Computed values

compound & space group & case & method & remark & magnetic moment [μB/atom] \\
\hline
tetragonal MgMnSe2 & P-4m2 & +2% biaxial (001) strain at constant perpendicular cell length & DFT-HSE06 & - & 1.25 \\
tetragonal MnCd2 & P4/mmm & - & TM & not the ground state & 1.17 \\
MnAl & Pm-3m & +2.4% biaxial strain in the (001) plane & MS1 & - & 1.27 \\
tetragonal Co2Ag2Ru & I4mm & - & AM05 & - & 0.54 \\
Pt2FeNi2Si2 & C2/m & spins up-up-down & HISS & doubtful: the cells may be in different spin or electronic states, so their differences needn't come from the stated change & 0.19 \\
orthorhombic HMnOI & Pmc2_1 & - & DFT-PBEsol & - & 0.00 \\
monoclinic ordered Sc2MnFeSi1.5Ge0.5 & Pm & (010) biaxial strain, ε = -3% & DFT-HSE06 & - & 1.07 \\
hexagonal VNi6Ge6 & P6/mmm & - & DFT-PBEsol & - & 0.14 \\
Nb2MnTe4 & C2/m & spins up-up-down & DFT-HSE06 & - & 0.23 \\
rhombohedral Ag2RuBr6 & R-3 & - & DFT-PBEsol & - & 0.22 \\
Ba3CaRh2O8 & P-3m1 & - & MS-PBEl & - & 0.14 \\
CrAl8 & I4/mmm & - & DFT-HSE06 & - & 0.44 \\
cubic TaCoPtAl & F-43m & - & DFT-r2SCAN & - & 0.43 \\
cubic TaRuCoGa & F-43m & (111) biaxial strain, ε = +2% & OFR2 & - & 0.25 \\
B2 NiMn & - & uniaxial [001] strain of +2% & v2-sregTM & - & 2.23 \\
rhombohedral CrHgO2 & R-3m & +−+− spin arrangement & DFT-PBEsol & - & 0.00 \\
tetragonal Fe5In & P4/mmm & - & DFT-r2SCAN & - & 2.16 \\
tetragonal WIr2Co & I4/mmm & spin-parallel state & MS1 & - & 0.49 \\
triclinic CoPtAl2 & P1 & - & DFT-HSE06 & - & 0.28 \\
VNi3Se4 & Imm2 & - & DFT-r2SCAN & - & 0.10 \\
monoclinic Ca2CuF8 & C2/m & - & AM05 & - & 0.00 \\
hexagonal MnAl2Ga & P6_3/mmc & +−+− spin arrangement & DFT-PBEsol & - & 0.00 \\
tetragonal UAsSb & P4/nmm & - & DFT-r2SCAN & - & 0.00 \\
tetragonal Sc2FeRuCo4C2 & I4/mmm & - & DFT-r2SCAN & - & 0.41 \\
tetragonal MnPt6In & P4/mmm & shear strain of +5.4% between the [110] and [001] directions & SCAN & - & 0.57 \\
C10H6Br2CuI4N2 & P-1 & - & optB88-vdW & doubtful: the run may have ended in a false, metastable or unconverged electronic or spin state & 0.00 \\
rhombohedral SrFeBi2O6 & R3 & uniaxial [0001] strain of +2% & DFT-PBEsol & - & 0.40 \\
PuGe & Pnma & - & HSE12 & - & 2.91 \\
MoAu5 & P2/m & - & HISS & - & 0.00 \\
rhombohedral MnNiS2 & R-3m & - & DFT-PBEsol & - & 0.57 \\
orthorhombic TaWIr3Co3 & Amm2 & - & optB88-vdW & - & 0.07 \\
tetragonal Ca2FeIr4Ge3 & P-4m2 & - & DFT-PBEsol & - & 0.30 \\